Computed values

Q: What does PBEsol give for monoclinic HfLi2K2S4 (C2/m) ([010], [001] shear strain component = +3.38%) (remark: doubtful)?
A: The harmonic average of the effective mass of holes over crystal directions is 0.680 m0.

Q: What does PBEsol give for BaGe3O4 (P-62c) (on the lattice of BaSn3O4)?
A: The harmonic average of the effective mass of holes over crystal directions is 1.014 m0, the shear modulus (VRH average) is 14.22 GPa, the isotropic Young's modulus in the Voigt–Reuss–Hill (VRH) scheme is 32.67 GPa, the elastic stiffness constant C11 is 17.83 GPa and the elastic stiffness constant C12 is 9.57 GPa.

Task: estimate the r2SCAN result for rhombohedral SnPb6STe6 (R3m).
Answer: harmonic average of the effective mass of holes over crystal directions 0.157 m0

Task: estimate the PBEsol result for BaAl2TiO6 (R3) (R3 order with 67% unlike pairs) (remark: doubtful).
Answer: harmonic average of the effective mass of holes over crystal directions 2.088 m0

Q: What does TASK give for orthorhombic AlCu2BS4 (Aem2) (remark: doubtful)?
A: The harmonic average of the effective mass of holes over crystal directions is 0.952 m0.

Q: What does HSE12 give for cubic ordered Zr0.75Ti0.25O2 (P-43m) (remark: doubtful)?
A: The harmonic average of the effective mass of holes over crystal directions is 2.298 m0.

Q: What does HSEsol+SOC give for orthorhombic C4H10NO5Re (Pca21) (at 2 GPa) (remark: doubtful)?
A: The harmonic average of the effective mass of holes over crystal directions is 5.252 m0.

Q: What does LDA+U give for Na2HfF6 (P-31m) (remark: doubtful)?
A: The harmonic average of the effective mass of holes over crystal directions is 6.022 m0.

Q: What does r2SCAN give for rhombohedral ordered Rb0.5K0.5ClF6 (R-3) (ε_biax = +2% in the (11-20) plane, all other strains zero) (remark: doubtful)?
A: The harmonic average of the effective mass of holes over crystal directions is 6.025 m0.

Q: What does mBJ give for rhombohedral ordered ZnGa1.5Al0.5O4 (R-3m) ([1-100], [0001] shear strain component = +5.4%) (remark: doubtful)?
A: The harmonic average of the effective mass of holes over crystal directions is 1.911 m0.

Q: What does PBEsol give for monoclinic Mg3Pb3S2Se4 (Cm)?
A: The harmonic average of the effective mass of holes over crystal directions is 0.536 m0.

Task: estimate the r2SCAN result for monoclinic Ba2SiTeSe3 (P21/m) (remark: doubtful).
Answer: harmonic average of the effective mass of holes over crystal directions 0.760 m0

Task: estimate the LAK result for monoclinic GeSi13 (Cm) (+1.6% axial strain in the [010] direction).
Answer: harmonic average of the effective mass of holes over crystal directions 0.230 m0

Q: What does r2SCAN give for Sr2CuGaO3S (P4/nmm) (+3.6% shear strain between [001] and [110])?
A: The harmonic average of the effective mass of holes over crystal directions is 1.071 m0, the strain energy Es is 3.474 meV/atom and the τ is 2.144 GPa.

Q: What does LDA give for tetragonal xenon dibromide (XeBr2) (I4/mmm) (remark: doubtful)?
A: The harmonic average of the effective mass of holes over crystal directions is 2.148 m0.

Q: What does PBEsol+D3(BJ) give for rhombohedral SiBiTe3 (R-3)?
A: The harmonic average of the effective mass of holes over crystal directions is 0.088 m0.

Q: What does rVV10 give for monoclinic C4Te6 (P21/c) (remark: doubtful)?
A: The harmonic average of the effective mass of holes over crystal directions is 0.994 m0.

Q: What does rVV10 give for C7H7ClO4 (P-1) (at 1 GPa) (remark: doubtful: two programs disagree under rVV10)?
A: The harmonic average of the effective mass of holes over crystal directions is 3.965 m0.

Task: estimate the MS0 result for β-germanium nitride ([1-100], [11-20] shear strain component = +2.4%) (remark: doubtful).
Answer: harmonic average of the effective mass of holes over crystal directions 5.492 m0

Q: What does r2SCAN give for CsNaO8BrCl (R3m) (remark: doubtful)?
A: The harmonic average of the effective mass of holes over crystal directions is 6.047 m0.

Task: estimate the r2SCAN result for zinc gallate spinel (+1.6% [001] uniaxial strain, lateral dimensions fixed) (remark: doubtful).
Answer: harmonic average of the effective mass of holes over crystal directions 1.603 m0

Q: What does r2SCAN give for monoclinic ZnAg2Hf2F14 (C2/m) (at 2.5 GPa) (remark: doubtful)?
A: The harmonic average of the effective mass of holes over crystal directions is 2.112 m0.

Q: What does PBEsol+D3(BJ) give for monoclinic Bi2PbO4 (C2/m)?
A: The harmonic average of the effective mass of holes over crystal directions is 0.745 m0.

Q: What does r2SCAN give for monoclinic ordered KBr0.8I0.2 (C2/m) (remark: doubtful)?
A: The harmonic average of the effective mass of holes over crystal directions is 1.717 m0.